compound, space group, system, functional, remark, net magnetic moment [μB/atom]
D022 vanadium trialuminide, -, "(100) surface plane, film thickness 3.8 Å", vdW-DF, -, 0.42
Hf₄TiCrC₂N₄, Amm2, -, PBEsol, doubtful, 0.20
WVO₄, Pmn2₁, -, PBE, -, 0.29
hexagonal Gd2O3, P-3m1, "(0001) surface, 17.5 Å film", PBEsol, -, 2.80
Fe₂PtNi₃, P4/mmm, "(110) surface plane, film thickness 3.6 Å", PBEsol, -, 1.40
FeRhGe, P-62m, -, rev-vdW-DF2, -, 0.94
WMo₂, -, "(001)-oriented film, around 13 Å thick, {110} surface in the parent cubic setting, substitutional Co on the outermost Mo sites", PBEsol, doubtful, 0.34
FeCoNi, I4mm, "(100) surface plane, film thickness 3.7 Å", PBE, -, 1.83
V₂MnFe, P4/mmm, "(110) surface plane, film thickness 6.0 Å", PBE, doubtful, 0.18
VNbSe₄, P2/m, -, vdW-DF-cx, -, 0.17
monoclinic triiron tetraselenide, -, "(010) surface plane, film thickness 6.8 Å", PBE, -, 0.67
L10 NiFe, P4/mmm, "(101) surface plane, film thickness 6.2 Å", PBE, -, 1.72